Simulation summary

| crystal | system | theory | remark | result |
|---|---|---|---|---|
| hydroxylated (101) face of α-cristobalite SiO2 with 4.9 OH nm⁻² present as single silanols | band of the rock of CH3 bonded to Si (the highest in wavenumber of 3 such; 3 modes per cell) at the reacting site before the step O-SiMe3* + ZrCl4 → O-ZrCl3* + SiMe3Cl (earlier: SiMe3(NMe2) binds at O-H and loses NMe2 as HNMe2), cell area 1.6 nm² | GGA-PBEsol | such values missed their lab check in r2SCAN+rVV10 | mean harmonic wavenumber weighted by IR intensity 830 cm^-1 |
| amorphous InGaZnO4 slab bearing 6.9 OH per square nanometer of surface | band of the antisymmetric W-F stretch of F bonded to W (the higher in wavenumber of 2 such; 2 modes per cell) at the reacting site after the step O-WF5* + H2O → O-WF4(OH)* + HF (earlier: WF6 binds at O-H and loses F as HF), cell area 1.2 nm² | r2SCAN+rVV10 | such values missed their lab check in r2SCAN+rVV10; one small patch, and a learned potential made the glass; the product may have lower forms; less sure, as it couples to atoms that were held | mean harmonic wavenumber weighted by IR intensity 572 cm^-1; harmonic vibrational frequency upon H-to-D isotopic substitution 568 cm^-1 |